crystal, symmetry, case, theory, remark, result
Lu2AsN2, I4/mmm, at 2 GPa, DFT-PBEsol, doubtful, D(E) averaged from about 0.2 eV below to about 0.2 eV above E_F 0.414 states/eV per atom
MoReS₂Te₂, -, "two-dimensional (2D) nanosheet, uniaxial Δa/a_0 = +2.4% at fixed transverse dimensions, with a the shortest lattice vector", DFT-PBE, -, D(E) averaged from about 0.2 eV below to about 0.2 eV above E_F 0.573 states/eV per atom
VMoSeTe₃, -, "two-dimensional (2D) nanosheet, biaxial in-plane strain ε = +2.4%", DFT-PBEsol, -, D(E) averaged from about 0.2 eV below to about 0.2 eV above E_F 0.595 states/eV per atom; spin polarization ratio near the Fermi energy -10.91 %; largest atomic spin magnetic moment 0.501 Bohr magnetons; E_strain 10.51 meV per atom; mean in-plane stress (σ_xx + σ_yy)/2 (negative in compression) 2.008 N/m
RbKRhF6, F-43m, -, DFT-PBE, -, D(E) averaged from about 0.2 eV below to about 0.2 eV above E_F 0.802 states/eV per atom; spin polarization ratio near the Fermi energy -99.61 %; largest atomic spin magnetic moment 0.678 Bohr magnetons
Mg₂PbAsBr₃, P4/mmm, cell parameters taken from Mg₂PbPBr₃, DFT-PBE, -, D(E) averaged from about 0.2 eV below to about 0.2 eV above E_F 0.135 states/eV per atom
VS₂, -, two-dimensional (2D) nanosheet, DFT (LDA), -, D(E) averaged from about 0.2 eV below to about 0.2 eV above E_F 0.764 states/eV per atom
Co₂NiSi₆, P-3m1, -, rSCAN, -, D(E) averaged from about 0.2 eV below to about 0.2 eV above E_F 0.209 states/eV per atom
Au4SnIn, R3, at 8 GPa, DFT-PBE, -, D(E) averaged from about 0.2 eV below to about 0.2 eV above E_F 0.295 states/eV per atom
In₃Ni₂, P-3m1, -, DFT-r2SCAN, -, D(E) averaged from about 0.2 eV below to about 0.2 eV above E_F 0.320 states/eV per atom
MnP-type RuAs, -, -, DFT-PBEsol, -, D(E) averaged from about 0.2 eV below to about 0.2 eV above E_F 0.647 states/eV per atom
Ni₂B, I4/mcm, under biaxial strain of -1% in the (110) plane, DFT-PBE, -, D(E) averaged from about 0.2 eV below to about 0.2 eV above E_F 0.630 states/eV per atom; E_strain 2.469 meV per atom; direction-averaged in-plane stress σ_ip (positive for tension) -4.534 GPa
Hf₃Zr₃C₂N₂, Pm, under biaxial strain of +1.6% in the (010) plane, DFT-r2SCAN, -, D(E) averaged from about 0.2 eV below to about 0.2 eV above E_F 0.535 states/eV per atom; E_strain 9.654 meV per atom; direction-averaged in-plane stress σ_ip (positive for tension) 6.436 GPa
Mg2PbSi, P63/mmc, -, DFT-PBE, -, D(E) averaged from about 0.2 eV below to about 0.2 eV above E_F 0.516 states/eV per atom
ZrTiMo2Si4, Pmm2, -, r²SCAN+rVV10, -, D(E) averaged from about 0.2 eV below to about 0.2 eV above E_F 0.566 states/eV per atom
SrLaCuO₄, I4mm, -, DFT (LDA), -, D(E) averaged from about 0.2 eV below to about 0.2 eV above E_F 0.246 states/eV per atom
Ru₂Rh, C2/c, -, LAK, -, D(E) averaged from about 0.2 eV below to about 0.2 eV above E_F 0.853 states/eV per atom